Calculated properties

CaTcO3 (Pnma)
functional: DFT-r2SCAN
per-axis rms displacement of Ca atoms from equilibrium at 0 K: 0.048 angstrom
per-axis rms displacement of Tc atoms from equilibrium at 0 K: 0.029 angstrom
per-axis rms displacement of O atoms from equilibrium at 0 K: 0.056 angstrom

Dy2HfS5 (#62)
functional: DFT-r2SCAN
per-axis rms displacement of Dy atoms from equilibrium at 0 K: 0.034 angstrom
per-axis rms displacement of Hf atoms from equilibrium at 0 K: 0.031 angstrom
per-axis rms displacement of S atoms from equilibrium at 0 K: 0.048 angstrom

Pr3WO6(BO3) (#173)
functional: DFT-r2SCAN
per-axis rms displacement of Pr atoms from equilibrium at 0 K: 0.032 angstrom
per-axis rms displacement of W atoms from equilibrium at 0 K: 0.027 angstrom
per-axis rms displacement of B atoms from equilibrium at 0 K: 0.052 angstrom
per-axis rms displacement of O atoms from equilibrium at 0 K: 0.057 angstrom

Mg5Al7O16 (#10)
functional: DFT-r2SCAN
per-axis rms displacement of Mg atoms from equilibrium at 0 K: 0.048 angstrom
per-axis rms displacement of Al atoms from equilibrium at 0 K: 0.044 angstrom
per-axis rms displacement of O atoms from equilibrium at 0 K: 0.050 angstrom